Simulation summary

crystal	space group	theory	result
Cs2AtBr7	I4/mmm	r2SCAN+rVV10 shifted to the HSE06 gap	refractive index extrapolated to infinite wavelength 2.44; electronic dielectric constant 5.97; refractive index at a wavelength of 589 nm 3.62; birefringence in the long-wavelength limit 0.365; Δn at 589 nm 2.008; energy at which direct absorption first reaches 1 per micrometre 2.25 eV
lithium gold fluoride LiAuF₆	R3̄	r2SCAN shifted to the HSE06 gap	refractive index extrapolated to infinite wavelength 1.78; electronic dielectric constant 3.17; refractive index at a wavelength of 589 nm 1.83; birefringence in the long-wavelength limit 0.015; Δn at 589 nm 0.017; V-number 24
indium aluminum chromium oxide InAlCr₂O₆	R3	r2SCAN+U shifted to the HSE06 gap	refractive index extrapolated to infinite wavelength 2.05; electronic dielectric constant 4.19; refractive index at a wavelength of 589 nm 2.09; birefringence in the long-wavelength limit 0.006; Δn at 589 nm 0.004; V-number 31
KErP₂S₇	P2₁/c	r2SCAN shifted to the HSE06 gap	refractive index extrapolated to infinite wavelength 2.22; electronic dielectric constant 4.94; refractive index at a wavelength of 589 nm 2.32; birefringence in the long-wavelength limit 0.123; Δn at 589 nm 0.155; V-number 18
LaNdCu₂O₂S₂	P4mm	r2SCAN shifted to the HSE06 gap	refractive index extrapolated to infinite wavelength 2.49; electronic dielectric constant 6.21; refractive index at a wavelength of 589 nm 2.63; birefringence in the long-wavelength limit 0.115; Δn at 589 nm 0.156; V-number 12
In₃TeCl₇	Cm	r2SCAN+rVV10 shifted to the HSE06 gap	refractive index extrapolated to infinite wavelength 2.02; electronic dielectric constant 4.09; refractive index at a wavelength of 589 nm 2.11; birefringence in the long-wavelength limit 0.013; Δn at 589 nm 0.020; V-number 13
SrCaCo(PO₄)₂	P1̄	r2SCAN+U shifted to the HSE06 gap	refractive index extrapolated to infinite wavelength 1.68; electronic dielectric constant 2.82; refractive index at a wavelength of 589 nm 1.69; birefringence in the long-wavelength limit 0.028; Δn at 589 nm 0.030; V-number 64
C10H14CoN4O8	P-1	r2SCAN+rVV10 shifted to the HSE06 gap	refractive index extrapolated to infinite wavelength 1.71; electronic dielectric constant 2.91; refractive index at a wavelength of 589 nm 1.75; birefringence in the long-wavelength limit 0.370; Δn at 589 nm 0.427; V-number 19
PbPdP2O7	Pnma	r2SCAN shifted to the HSE06 gap	refractive index extrapolated to infinite wavelength 1.89; electronic dielectric constant 3.57; refractive index at a wavelength of 589 nm 1.93; birefringence in the long-wavelength limit 0.083; Δn at 589 nm 0.096; energy at which direct absorption first reaches 1 per micrometre 4.02 eV
NASICON-type AgZr₂(PO₄)₃	-	r2SCAN shifted to the HSE06 gap	refractive index extrapolated to infinite wavelength 1.69; electronic dielectric constant 2.85; refractive index at a wavelength of 589 nm 1.71; birefringence in the long-wavelength limit 0.029; Δn at 589 nm 0.031; V-number 49
Tl2TeOF4	Cmcm	r2SCAN+rVV10 shifted to the HSE06 gap	refractive index extrapolated to infinite wavelength 1.92; electronic dielectric constant 3.68; refractive index at a wavelength of 589 nm 1.97; birefringence in the long-wavelength limit 0.031; Δn at 589 nm 0.038; V-number 25
InSb₂O₄Br	P4/mmm	r2SCAN shifted to the HSE06 gap	refractive index extrapolated to infinite wavelength 2.38; electronic dielectric constant 5.67; refractive index at a wavelength of 589 nm 2.52; birefringence in the long-wavelength limit 0.105; Δn at 589 nm 0.098; energy at which direct absorption first reaches 1 per micrometre 2.65 eV
thallium plutonium titanium telluride Tl₃Pu₂TiTe₆	C2/m	r2SCAN+rVV10 shifted to the HSE06 gap	refractive index extrapolated to infinite wavelength 3.24; electronic dielectric constant 10.5; refractive index at a wavelength of 589 nm 3.32; birefringence in the long-wavelength limit 0.155; Δn at 589 nm 0.589; energy at which direct absorption first reaches 1 per micrometre 1.26 eV
LaCrO4Cl	C2/m	r2SCAN shifted to the HSE06 gap	refractive index extrapolated to infinite wavelength 2.03; electronic dielectric constant 4.11; refractive index at a wavelength of 589 nm 2.12; birefringence in the long-wavelength limit 0.157; Δn at 589 nm 0.180; V-number 15
potassium lithium tin fluoride KLiSnF₄	P2₁/m	r2SCAN shifted to the HSE06 gap	refractive index extrapolated to infinite wavelength 1.60; electronic dielectric constant 2.55; refractive index at a wavelength of 589 nm 1.64; birefringence in the long-wavelength limit 0.103; Δn at 589 nm 0.149; V-number 18
KBa2AcF8	I-4m2	r2SCAN shifted to the HSE06 gap	refractive index extrapolated to infinite wavelength 1.49; electronic dielectric constant 2.22; refractive index at a wavelength of 589 nm 1.50; birefringence in the long-wavelength limit 0.001; Δn at 589 nm 0.001; V-number 96
potassium strontium osmium oxide K₂SrOsO₆	I4/m	r2SCAN shifted to the HSE06 gap	refractive index extrapolated to infinite wavelength 2.24; electronic dielectric constant 5.03; refractive index at a wavelength of 589 nm 2.49; birefringence in the long-wavelength limit 0.008; Δn at 589 nm 0.013; energy at which direct absorption first reaches 1 per micrometre 2.63 eV
C₁₅H₁₀N₄	P1̄	r2SCAN+rVV10 shifted to the HSE06 gap	refractive index extrapolated to infinite wavelength 2.42; electronic dielectric constant 5.84; birefringence in the long-wavelength limit 1.871; Δn at 589 nm 1.930; energy at which direct absorption first reaches 1 per micrometre 1.46 eV; calculated E_onset − Eg 0.06 eV
Cs₂UI₅Br	Cm	r2SCAN+U shifted to the HSE06 gap	refractive index extrapolated to infinite wavelength 1.89; electronic dielectric constant 3.57; refractive index at a wavelength of 589 nm 1.96; birefringence in the long-wavelength limit 0.014; Δn at 589 nm 0.017; energy at which direct absorption first reaches 1 per micrometre 2.84 eV
GdScS2I2	Pmm2	r2SCAN+rVV10 shifted to the HSE06 gap	refractive index extrapolated to infinite wavelength 2.27; electronic dielectric constant 5.15; refractive index at a wavelength of 589 nm 2.42; birefringence in the long-wavelength limit 0.114; Δn at 589 nm 0.156; V-number 10
C₁₄H₁₈CuMo₄N₁₀O₁₃	P1̄	r2SCAN+rVV10 shifted to the HSE06 gap	refractive index extrapolated to infinite wavelength 1.90; electronic dielectric constant 3.63; refractive index at a wavelength of 589 nm 1.95; birefringence in the long-wavelength limit 0.155; Δn at 589 nm 0.164; V-number 26
K₂(OH)Br	P2₁/m	r2SCAN shifted to the HSE06 gap	refractive index extrapolated to infinite wavelength 1.56; electronic dielectric constant 2.44; refractive index at a wavelength of 589 nm 1.58; birefringence in the long-wavelength limit 0.010; Δn at 589 nm 0.009; V-number 43
rhenium indium hydride ReIn₂H₅	I4mm	r2SCAN+rVV10 shifted to the HSE06 gap	refractive index extrapolated to infinite wavelength 2.75; electronic dielectric constant 7.55; refractive index at a wavelength of 589 nm 3.26; birefringence in the long-wavelength limit 0.484; Δn at 589 nm 0.939; energy at which direct absorption first reaches 1 per micrometre 2.12 eV
lithium yttrium oxide LiYO₂	Pnma	r2SCAN shifted to the HSE06 gap	refractive index extrapolated to infinite wavelength 1.82; electronic dielectric constant 3.33; refractive index at a wavelength of 589 nm 1.85; birefringence in the long-wavelength limit 0.064; Δn at 589 nm 0.068; V-number 47
rubidium silver selenide RbAgSe	P6₃/mmc	r2SCAN+rVV10 shifted to the HSE06 gap	refractive index extrapolated to infinite wavelength 2.44; electronic dielectric constant 5.95; refractive index at a wavelength of 589 nm 2.51; birefringence in the long-wavelength limit 0.581; Δn at 589 nm 0.565; energy at which direct absorption first reaches 1 per micrometre 1.14 eV
Al₂GeSe₄	Cccm	r2SCAN shifted to the HSE06 gap	refractive index extrapolated to infinite wavelength 2.98; electronic dielectric constant 8.90; refractive index at a wavelength of 589 nm 3.49; birefringence in the long-wavelength limit 0.190; Δn at 589 nm 0.451; energy at which direct absorption first reaches 1 per micrometre 2.38 eV
Sm₂O₂S	P3̄m1	r2SCAN shifted to the HSE06 gap	refractive index extrapolated to infinite wavelength 2.18; electronic dielectric constant 4.74; refractive index at a wavelength of 589 nm 2.24; birefringence in the long-wavelength limit 0.002; Δn at 589 nm 0.000; V-number 28
lutetium bismuth oxide LuBiO₃	R3̄	r2SCAN shifted to the HSE06 gap	refractive index extrapolated to infinite wavelength 2.23; electronic dielectric constant 4.99; refractive index at a wavelength of 589 nm 2.31; birefringence in the long-wavelength limit 0.024; Δn at 589 nm 0.023; V-number 23
rubidium lead mercury fluoride Rb₃PbHg₂F₉	P3̄m1	r2SCAN shifted to the HSE06 gap	refractive index extrapolated to infinite wavelength 1.65; electronic dielectric constant 2.73; refractive index at a wavelength of 589 nm 1.70; birefringence in the long-wavelength limit 0.022; Δn at 589 nm 0.030; V-number 18
C₁₀H₁₂N₈O₄	C2/c	r2SCAN+rVV10 shifted to the HSE06 gap	refractive index extrapolated to infinite wavelength 1.81; electronic dielectric constant 3.28; refractive index at a wavelength of 589 nm 1.90; birefringence in the long-wavelength limit 0.309; Δn at 589 nm 0.356; V-number 8.9
LiAgBr2	P-4m2	r2SCAN+rVV10 shifted to the HSE06 gap	refractive index extrapolated to infinite wavelength 1.82; electronic dielectric constant 3.30; refractive index at a wavelength of 589 nm 1.86; birefringence in the long-wavelength limit 0.013; Δn at 589 nm 0.013; V-number 27
spinel Co₃Se₄	-	r2SCAN shifted to the HSE06 gap	refractive index extrapolated to infinite wavelength 4.08; electronic dielectric constant 16.7; refractive index at a wavelength of 589 nm 3.93; energy at which direct absorption first reaches 1 per micrometre 1.81 eV; calculated E_onset − Eg 0.62 eV; energy at which direct absorption first reaches 10 per micrometre 1.85 eV